Simulation summary

TiHfSe<sub>4</sub> (space group Imma) by PET-MAD-S 1.6 (machine-learned potential) => volume per atom 24.0 A^3/atom